Relaxed structures from a DFT study of Ga on As's site at the As core of the Lomer edge dislocation in GaAs (F-43m)

They can include metastable forms and reference structures, such as a clean host or a free molecule. Learned potentials proposed many of the starting structures, and made any amorphous part.

The defect in the dipole's cell (As279Ga281, charge +2, net moment 0.1 μB), relaxed in r2SCAN:
560
Lattice="19.9079 -20.1493 -2.0116 19.9108 20.1493 1.9971 0 0 16.0337" pbc="T T T"
Ga 19.956 -17.998 -0.01
As 22.051 -16.564 -0.014
As 18.082 -16.501 -0.013
Ga 24.443 -12.284 -0.013
Ga 20.454 -12.25 -0.013
Ga 16.555 -12.149 -0.005
Ga 12.637 -11.991 -0.004
As 26.517 -10.883 -0.011
As 18.538 -10.756 -0.01
As 22.463 -10.812 -0.013
As 10.619 -10.677 -0.005
As 14.641 -10.68 -0.009
Ga 8.622 -6.676 -0.002
Ga 12.604 -6.676 -0.008
Ga 16.512 -6.566 -0.012
Ga 20.383 -6.478 -0.012
Ga 24.39 -6.468 -0.012
Ga 28.476 -6.37 -0.009
Ga 32.575 -6.37 -0.008
As 10.615 -5.364 -0.005
As 6.715 -5.226 -0.001
As 14.514 -5.225 -0.01
As 18.367 -5.036 -0.011
As 22.326 -5.026 -0.012
As 26.361 -4.972 -0.01
As 34.688 -4.97 -0.007
As 30.525 -4.842 -0.002
Ga 9.394 -1.241 -0.006
Ga 11.826 -1.243 -0.004
Ga 5.55 -0.82 -0.002
Ga 15.673 -0.821 -0.008
Ga 1.534 -0.739 0
Ga 19.695 -0.741 -0.008
Ga 23.739 -0.696 -0.007
Ga 37.31 -0.689 -0.011
Ga 27.838 -0.616 -0.01
Ga 33.207 -0.615 -0.01
As 19.575 -19.397 1.995
Ga 18.3 -15.09 1.994
Ga 22.268 -15.141 1.992
As 20.337 -13.67 1.991
As 24.355 -13.739 1.991
As 16.466 -13.53 1.995
Ga 18.547 -9.363 1.992
Ga 22.469 -9.367 1.992
Ga 26.51 -9.39 1.993
Ga 30.526 -9.396 1.994
Ga 10.616 -9.336 1.998
Ga 14.639 -9.336 1.994
As 8.606 -8.017 2.001
As 12.629 -8.017 1.995
As 16.589 -7.933 1.992
As 20.482 -7.899 1.993
As 24.472 -7.927 1.993
As 28.515 -7.87 1.995
Ga 10.608 -4.035 1.999
Ga 6.836 -3.866 2.005
Ga 14.386 -3.865 1.992
Ga 18.164 -3.625 1.993
Ga 22.139 -3.597 1.992
Ga 26.232 -3.512 1.992
Ga 34.82 -3.502 1.995
Ga 30.531 -3.332 2.001
As 8.783 -2.516 1.997
As 12.439 -2.518 2.002
As 5.114 -2.212 2.002
As 16.112 -2.211 1.998
As 20.05 -2.144 1.997
As 24.057 -2.114 1.997
As 36.991 -2.108 1.994
As 28.212 -2.005 2.006
As 32.83 -1.989 2.016
Ga 8.192 1.91 1.998
Ga 13.031 1.908 2.001
Ga 4.063 2.099 2
Ga 17.166 2.096 1.998
Ga 21.185 2.148 1.995
Ga 25.13 2.211 1.998
Ga 35.924 2.232 1.991
Ga 32.292 2.563 2.006
Ga 28.793 2.662 2.036
As 10.615 3.107 2
As 6.247 3.464 1.997
As 14.982 3.459 2.004
As 19.089 3.581 2.002
As 23.065 3.64 1.998
As 26.777 3.935 1.988
As 34.256 3.934 1.966
As 30.566 4.228 1.989
Ga 8.605 7.722 2.001
Ga 12.629 7.721 2.001
Ga 16.698 7.863 2.003
Ga 20.69 7.895 2.002
Ga 24.587 8.005 1.998
Ga 28.514 8.155 1.999
As 10.617 9.245 2.002
As 14.625 9.266 2.002
As 18.68 9.332 2.004
As 22.603 9.393 2.001
As 26.508 9.465 1.998
Ga 24.628 13.582 1.999
Ga 16.754 13.683 2.003
Ga 20.759 13.671 2
As 18.815 15.124 1.999
As 22.775 15.112 1.998
Ga 19.957 -17.999 4.001
As 22.052 -16.564 3.996
As 18.085 -16.5 4
Ga 24.443 -12.283 3.996
Ga 20.454 -12.25 3.996
Ga 16.555 -12.149 3.994
Ga 12.637 -11.99 3.995
As 26.518 -10.882 3.997
As 18.539 -10.756 3.995
As 22.463 -10.812 3.996
As 10.619 -10.677 4
As 14.642 -10.68 3.997
Ga 8.622 -6.676 4.005
Ga 12.604 -6.676 3.999
Ga 16.512 -6.565 3.996
Ga 20.384 -6.477 3.997
Ga 24.391 -6.466 3.997
Ga 28.475 -6.368 3.998
Ga 32.577 -6.367 3.998
As 10.615 -5.364 4.003
As 6.715 -5.226 4.008
As 14.514 -5.225 3.999
As 18.366 -5.035 3.998
As 22.326 -5.024 3.998
As 26.361 -4.969 3.997
As 34.688 -4.963 3.999
As 30.525 -4.842 3.998
Ga 9.394 -1.243 4.003
Ga 11.826 -1.244 4.005
Ga 5.557 -0.822 4.007
Ga 15.666 -0.821 4.001
Ga 1.551 -0.74 4.008
Ga 19.677 -0.741 4
Ga 23.693 -0.696 3.998
Ga 37.351 -0.69 3.996
Ga 27.767 -0.572 3.997
Ga 33.288 -0.536 4.017
As 7.749 0.527 4.002
As 13.477 0.524 4.008
As 3.683 0.696 4.004
As 17.545 0.694 4.005
As 21.563 0.75 4.002
As 25.565 0.814 3.999
As 35.486 0.835 3.995
As 29.264 1.305 3.994
Ga 31.723 1.339 3.992
Ga 10.616 4.638 4.005
Ga 6.412 4.91 4.003
Ga 14.819 4.907 4.007
Ga 18.872 5.005 4.006
Ga 22.845 5.052 4.003
Ga 26.679 5.294 3.997
Ga 34.366 5.271 3.992
Ga 30.544 5.526 3.989
As 8.585 6.214 4.005
As 12.647 6.213 4.006
As 16.786 6.406 4.008
As 20.807 6.472 4.007
As 24.668 6.63 4.001
As 28.536 6.812 3.996
As 32.537 6.825 3.993
Ga 14.634 10.759 4.006
Ga 18.674 10.78 4.007
Ga 22.595 10.786 4.005
Ga 26.505 10.812 3.999
As 16.671 12.222 4.007
As 20.66 12.249 4.005
As 24.554 12.213 4.003
As 12.628 12.28 4.007
Ga 22.974 16.524 4.003
Ga 19.003 16.556 4.003
As 21.09 18.006 4.001
As 19.55 -19.4 6.003
Ga 18.303 -15.091 6.003
Ga 22.269 -15.141 6.001
As 20.339 -13.67 6.001
As 24.355 -13.739 6
As 16.484 -13.511 6.006
Ga 18.547 -9.363 5.998
Ga 22.469 -9.367 6
Ga 26.51 -9.39 6.001
Ga 30.526 -9.396 6.002
Ga 10.616 -9.335 6.002
Ga 14.639 -9.335 6
As 8.606 -8.016 6.009
As 12.629 -8.016 6.003
As 16.589 -7.933 6
As 20.482 -7.899 6
As 24.472 -7.927 6.001
As 28.515 -7.87 6.001
Ga 10.608 -4.035 6.008
Ga 6.836 -3.866 6.014
Ga 14.386 -3.866 6.002
Ga 18.164 -3.625 6.002
Ga 22.139 -3.596 6.004
Ga 26.232 -3.512 6.002
Ga 34.826 -3.511 6.007
Ga 30.528 -3.338 5.997
As 8.784 -2.517 6.006
As 12.438 -2.518 6.011
As 5.114 -2.212 6.01
As 16.112 -2.211 6.005
As 20.05 -2.144 6.003
As 24.057 -2.114 6
As 36.992 -2.11 5.998
As 28.212 -2.005 5.989
As 32.836 -2.006 5.994
Ga 8.192 1.91 6.008
Ga 13.031 1.908 6.011
Ga 4.063 2.099 6.01
Ga 17.166 2.096 6.009
Ga 21.185 2.148 6.007
Ga 25.129 2.21 6.001
Ga 35.929 2.23 5.998
Ga 32.295 2.551 6.001
Ga 28.791 2.656 5.953
As 10.615 3.106 6.01
As 6.248 3.464 6.006
As 14.982 3.459 6.013
As 19.09 3.581 6.012
As 23.065 3.64 6.009
As 26.777 3.934 6.007
As 34.255 3.927 6.017
As 30.568 4.218 5.985
Ga 8.605 7.722 6.009
Ga 12.629 7.722 6.01
Ga 16.698 7.863 6.011
Ga 20.69 7.895 6.01
Ga 24.588 8.004 6.003
Ga 28.515 8.155 5.992
As 10.617 9.246 6.01
As 14.625 9.266 6.01
As 18.68 9.333 6.011
As 22.603 9.393 6.009
As 26.508 9.465 6.001
Ga 24.628 13.582 6.007
Ga 16.752 13.687 6.01
Ga 20.758 13.673 6.009
As 18.815 15.126 6.008
As 22.775 15.112 6.007
Ga 19.947 -18.002 8.008
As 22.044 -16.566 8.004
As 18.069 -16.508 8.005
Ga 24.443 -12.283 8.004
Ga 20.454 -12.25 8.005
Ga 16.56 -12.137 8.008
Ga 12.635 -11.984 8.004
As 26.518 -10.882 8.005
As 22.464 -10.812 8.005
As 10.618 -10.672 8.008
As 14.641 -10.677 8.005
As 18.544 -10.749 8.006
Ga 8.622 -6.676 8.013
Ga 12.604 -6.677 8.007
Ga 16.512 -6.566 8.004
Ga 20.383 -6.477 8.005
Ga 24.391 -6.467 8.006
Ga 28.476 -6.371 8.005
Ga 32.576 -6.372 8.005
As 10.615 -5.364 8.012
As 6.716 -5.226 8.017
As 14.513 -5.225 8.008
As 18.366 -5.035 8.006
As 22.327 -5.026 8.007
As 26.361 -4.971 8.004
As 34.691 -4.975 8.009
As 30.525 -4.844 8
Ga 9.394 -1.241 8.012
Ga 11.826 -1.243 8.014
Ga 5.55 -0.821 8.016
Ga 15.673 -0.821 8.009
Ga 1.534 -0.74 8.017
Ga 19.695 -0.741 8.007
Ga 23.738 -0.696 8.004
Ga 37.311 -0.691 8.003
Ga 27.836 -0.618 8.005
Ga 33.212 -0.622 8.013
As 7.745 0.526 8.01
As 13.481 0.523 8.016
As 3.673 0.695 8.012
As 17.556 0.693 8.013
As 21.589 0.748 8.01
As 25.627 0.822 8.005
As 35.422 0.826 7.998
As 29.282 1.353 7.998
Ga 10.616 4.638 8.014
Ga 6.412 4.91 8.012
Ga 14.819 4.907 8.016
Ga 18.872 5.005 8.015
Ga 22.845 5.052 8.011
Ga 26.676 5.303 8.002
Ga 34.385 5.305 8.002
Ga 30.537 5.545 7.969
As 8.585 6.214 8.013
As 12.648 6.213 8.014
As 16.786 6.406 8.016
As 20.807 6.473 8.016
As 24.664 6.634 8.01
As 28.528 6.825 7.996
As 32.536 6.831 7.998
Ga 14.634 10.759 8.014
Ga 18.674 10.78 8.014
Ga 22.596 10.786 8.012
Ga 26.505 10.812 8.003
As 16.671 12.222 8.013
As 20.66 12.249 8.013
As 24.555 12.213 8.01
As 12.628 12.279 8.012
Ga 22.974 16.523 8.012
Ga 19.004 16.556 8.014
As 21.09 18.005 8.009
As 31.766 1.349 8.062
As 19.546 -19.401 10.012
Ga 18.296 -15.097 10.011
Ga 22.266 -15.142 10.009
As 20.333 -13.673 10.008
As 24.353 -13.74 10.007
As 16.481 -13.511 10.011
Ga 18.55 -9.358 10.009
Ga 22.47 -9.367 10.009
Ga 26.51 -9.391 10.009
Ga 30.526 -9.399 10.01
Ga 10.616 -9.334 10.014
Ga 14.638 -9.334 10.011
As 8.605 -8.016 10.018
As 12.628 -8.016 10.012
As 16.588 -7.933 10.009
As 20.484 -7.896 10.01
As 24.473 -7.927 10.01
As 28.516 -7.872 10.009
Ga 10.608 -4.035 10.016
Ga 6.836 -3.865 10.022
Ga 14.387 -3.865 10.01
Ga 18.167 -3.624 10.01
Ga 22.143 -3.595 10.01
Ga 26.234 -3.519 10.01
Ga 34.823 -3.523 10.014
Ga 30.53 -3.363 10.012
As 8.784 -2.517 10.014
As 12.439 -2.518 10.02
As 5.112 -2.213 10.019
As 16.114 -2.212 10.014
As 20.055 -2.145 10.012
As 24.067 -2.114 10.01
As 36.984 -2.114 10.007
As 28.23 -2.022 10.01
As 32.827 -2.028 10.017
Ga 8.189 1.91 10.016
Ga 13.033 1.908 10.019
Ga 4.057 2.098 10.018
Ga 17.17 2.096 10.016
Ga 21.192 2.145 10.013
Ga 25.136 2.204 10.009
Ga 35.916 2.205 10.003
Ga 28.796 2.683 10
Ga 32.256 2.685 10.035
As 10.614 3.106 10.018
As 6.244 3.463 10.014
As 14.985 3.459 10.021
As 19.095 3.579 10.019
As 23.072 3.638 10.016
As 26.772 3.938 10.01
As 34.28 3.939 10.009
As 30.525 4.288 10.003
Ga 8.605 7.722 10.017
Ga 12.63 7.722 10.018
Ga 16.699 7.863 10.019
Ga 20.69 7.896 10.019
Ga 24.586 8.007 10.013
Ga 28.514 8.162 9.999
As 10.617 9.245 10.017
As 14.625 9.266 10.018
As 18.68 9.333 10.019
As 22.602 9.395 10.018
As 26.506 9.469 10.008
Ga 24.629 13.581 10.015
Ga 16.756 13.68 10.019
Ga 20.759 13.671 10.017
As 18.816 15.123 10.017
As 22.776 15.111 10.015
Ga 19.947 -18.001 12.017
As 22.044 -16.566 12.012
As 18.069 -16.508 12.016
Ga 20.454 -12.25 12.012
Ga 24.443 -12.284 12.012
Ga 16.561 -12.136 12.014
Ga 12.635 -11.983 12.022
As 26.518 -10.882 12.014
As 22.463 -10.813 12.012
As 10.617 -10.672 12.019
As 14.641 -10.677 12.015
As 18.544 -10.749 12.011
Ga 8.623 -6.677 12.023
Ga 12.604 -6.677 12.017
Ga 16.512 -6.565 12.013
Ga 20.385 -6.476 12.015
Ga 24.391 -6.468 12.014
Ga 28.475 -6.377 12.015
Ga 32.579 -6.378 12.015
As 10.615 -5.364 12.02
As 6.716 -5.226 12.025
As 14.514 -5.225 12.016
As 18.367 -5.035 12.015
As 22.329 -5.024 12.015
As 26.363 -4.973 12.015
As 34.691 -4.978 12.017
As 30.526 -4.856 12.016
Ga 9.393 -1.24 12.02
Ga 11.827 -1.243 12.022
Ga 5.548 -0.821 12.024
Ga 15.675 -0.821 12.018
Ga 1.531 -0.74 12.025
Ga 19.698 -0.741 12.016
Ga 23.741 -0.698 12.015
Ga 37.31 -0.697 12.013
Ga 27.833 -0.621 12.015
Ga 33.223 -0.622 12.017
As 7.744 0.525 12.019
As 13.482 0.523 12.024
As 3.671 0.695 12.021
As 17.558 0.693 12.022
As 21.593 0.747 12.019
As 25.63 0.822 12.017
As 35.422 0.823 12.012
As 31.764 1.345 12.015
As 29.28 1.353 12.012
Ga 10.616 4.638 12.021
Ga 6.41 4.91 12.02
Ga 14.82 4.907 12.024
Ga 18.874 5.004 12.022
Ga 22.846 5.051 12.02
Ga 26.679 5.305 12.014
Ga 34.38 5.308 12.011
Ga 30.524 5.58 12.009
As 8.584 6.213 12.021
As 12.648 6.213 12.022
As 16.787 6.406 12.024
As 20.809 6.472 12.023
As 24.664 6.634 12.018
As 28.515 6.845 12.011
As 32.537 6.841 12.01
Ga 14.634 10.757 12.022
Ga 18.675 10.778 12.024
Ga 22.595 10.787 12.021
Ga 26.507 10.811 12.014
As 16.672 12.218 12.023
As 20.66 12.249 12.022
As 24.556 12.212 12.019
As 12.628 12.276 12.021
Ga 22.972 16.523 12.02
Ga 19 16.555 12.021
As 21.086 18.004 12.018
As 19.55 -19.4 14.021
Ga 18.301 -15.091 14.019
Ga 22.268 -15.141 14.016
As 20.338 -13.671 14.015
As 24.355 -13.739 14.015
As 16.485 -13.508 14.014
Ga 18.547 -9.363 14.019
Ga 22.469 -9.368 14.017
Ga 26.51 -9.391 14.019
Ga 30.526 -9.398 14.02
Ga 10.616 -9.336 14.026
Ga 14.639 -9.335 14.022
As 8.605 -8.017 14.027
As 12.628 -8.017 14.021
As 16.589 -7.933 14.018
As 20.482 -7.9 14.018
As 24.472 -7.928 14.018
As 28.515 -7.872 14.021
Ga 10.608 -4.035 14.024
Ga 6.836 -3.865 14.03
Ga 14.387 -3.865 14.018
Ga 18.167 -3.624 14.019
Ga 22.144 -3.594 14.019
Ga 26.234 -3.518 14.019
Ga 34.821 -3.521 14.019
Ga 30.531 -3.362 14.019
As 8.784 -2.516 14.022
As 12.439 -2.518 14.028
As 5.112 -2.212 14.027
As 16.114 -2.211 14.023
As 20.055 -2.144 14.021
As 24.067 -2.113 14.021
As 36.984 -2.113 14.019
As 28.231 -2.021 14.019
As 32.826 -2.026 14.02
Ga 8.189 1.91 14.024
Ga 13.033 1.908 14.027
Ga 4.057 2.098 14.026
Ga 17.17 2.096 14.024
Ga 21.192 2.145 14.022
Ga 25.136 2.204 14.024
Ga 35.915 2.206 14.021
Ga 28.796 2.684 14.025
Ga 32.256 2.687 13.995
As 10.614 3.106 14.025
As 6.244 3.463 14.022
As 14.985 3.459 14.029
As 19.095 3.58 14.028
As 23.071 3.638 14.025
As 26.772 3.939 14.019
As 34.28 3.941 14.012
As 30.525 4.29 14.015
Ga 8.605 7.721 14.025
Ga 12.629 7.721 14.026
Ga 16.698 7.863 14.027
Ga 20.689 7.895 14.027
Ga 24.586 8.007 14.022
Ga 28.511 8.166 14.022
As 10.617 9.245 14.026
As 14.625 9.266 14.027
As 18.68 9.332 14.028
As 22.601 9.394 14.025
As 26.504 9.471 14.022
Ga 24.63 13.58 14.024
Ga 16.756 13.679 14.027
Ga 20.758 13.672 14.026
As 18.814 15.124 14.025
As 22.776 15.11 14.023
As 7.745 0.526 16.027
As 13.481 0.523 16.033
As 3.673 0.695 16.029
As 17.556 0.693 16.03
As 21.59 0.748 16.027
As 25.628 0.822 16.028
As 35.421 0.827 16.026
As 29.284 1.355 16.027
As 31.767 1.359 15.971
Ga 10.616 4.638 16.029
Ga 6.411 4.91 16.028
Ga 14.819 4.907 16.032
Ga 18.872 5.005 16.03
Ga 22.844 5.052 16.028
Ga 26.676 5.305 16.026
Ga 34.386 5.309 16.018
Ga 30.53 5.554 16.045
As 8.585 6.214 16.029
As 12.647 6.213 16.031
As 16.786 6.406 16.033
As 20.806 6.473 16.032
As 24.663 6.634 16.025
As 28.523 6.832 16.025
As 32.535 6.833 16.02
Ga 14.634 10.757 16.032
Ga 18.675 10.779 16.033
Ga 22.595 10.785 16.03
Ga 26.505 10.811 16.028
As 16.671 12.22 16.032
As 20.66 12.248 16.03
As 24.555 12.212 16.029
As 12.628 12.277 16.033
Ga 22.972 16.523 16.028
Ga 18.999 16.556 16.029
As 21.086 18.004 16.026
